Calculated properties

formula, space group, case, method, remark, substitution energy [eV]
Y2NbIr3, #194, "substitutional scandium on the niobium site (Sc_{Nb}), 1 of 6 replaced", PBEsol, -, -0.44
CaLa2Zn3, #123, "substitutional lithium on the zinc site (Li_{Zn}) (next to 4 Ca and 4 La), 1 of 12 replaced", PBEsol, -, 0.48
ZrCo6Ge6, #71, "substitutional silicon on the germanium site (Si_{Ge}) (site 3 of 3), 1 of 12 replaced", HSE06, doubtful: it includes the strain energy of another functional's geometry, -0.63
HfNbTi2O8, Pmm2, "N substituting for O (site 8 of 8), 1 in 16", r2SCAN+D3(BJ), -, 3.03
FeCo3Ga4, #123, "substitutional tin on the gallium site (Sn_{Ga}) (next to 4 Co and 4 Fe), 1 of 16 replaced", r2SCAN, doubtful, 1.10
Li2MgIr, P-43m, "Cd substituting for Mg (next to 4 Ir, 4 Li and 6 Mg), 1 in 8", LDA, doubtful: it includes the strain energy of another functional's geometry, 0.44
MgCd4S2Se3, #8, "substitutional phosphorus on the sulfur site (P_{S}) (next to 4 Cd), 1 of 6 replaced", HSE06, -, 2.81
Mo3Ir, #223, "substitutional tin on the iridium site (Sn_{Ir}), 1 of 8 replaced", HSE06, -, 0.57
TaNbCAs, #164, "substitutional silicon on the arsenic site (Si_{As}), 1 of 8 replaced", r2SCAN, -, 0.59
β-MoB2, R-3m, "Cl substituting for B (site 2 of 2), 1 in 16", HSE06, doubtful: it includes the strain energy of another functional's geometry, 9.83
PtSSe, #164, "substitutional gallium on the platinum site (Ga_{Pt}), 1 of 8 replaced", PET-OMat-S (machine-learned potential), doubtful: it includes the strain energy of another functional's geometry, 0.04
Nb4Mo5, #164, "substitutional tungsten on the niobium site (W_{Nb}) (next to 8 Mo and 6 Nb), 1 of 16 replaced", optPBE-vdW, doubtful: it includes the strain energy of another functional's geometry, 0.16
Cu2HgSnTe4, I-42m, "P substituting for Te, 1 in 16", MACE-MPA-0 (machine-learned potential), -, 0.47
SrCuNiP2, #119, "substitutional silver on the nickel site (Ag_{Ni}), 1 of 5 replaced", LDA, doubtful: it includes the strain energy of another functional's geometry, 1.14
LaNi4Cu, #216, "substitutional silver on the copper site (Ag_{Cu}), 1 of 4 replaced", MACE-MPA-0 (machine-learned potential), -, -0.05
MgYCuP2, #156, "substitutional silver on the magnesium site (Ag_{Mg}), 1 of 9 replaced", r2SCAN+SOC, doubtful: it includes the strain energy of another functional's geometry, 1.58
Hf3Zr3Co4Si6, #38, "substitutional nickel on the cobalt site (Ni_{Co}) (site 2 of 2), 1 of 12 replaced", PBEsol, -, -0.12
Y6CoCu5, #12, "substitutional gold on the copper site (Au_{Cu}) (site 2 of 3), 1 of 10 replaced", PBEsol, -, -1.21
Ba2Pt4Ga3Sb, #21, "substitutional palladium on the platinum site (Pd_{Pt}) (site 1 of 3), 1 of 12 replaced", PBEsol, -, 0.09
AcZn2PN4, #121, "substitutional arsenic on the nitrogen site (As_{N}), 1 of 16 replaced", r2SCAN, doubtful, 2.35
Zr5GaSn3, #193, "substitutional tantalum on the zirconium site (Ta_{Zr}) (8-fold site), 1 of 20 replaced", PET-OMAD-S (machine-learned potential), -, 1.03
MgScRhIn3, #51, "substitutional lanthanum on the scandium site (La_{Sc}), 1 of 4 replaced", r2SCAN, -, -0.76
Cu2FeGeSe4, Fmm2, "Bi substituting for Ge, 1 in 4", PBEsol, -, 0.54
ZrZnInAl, #47, "substitutional silver on the indium site (Ag_{In}), 1 of 8 replaced", r2SCAN+rVV10, -, 0.07